Within r2SCAN, Cr(Se₂O₅)(SeO₄) (Cc, monoclinic) is found to have a net magnetic moment of 0.15 μB per atom.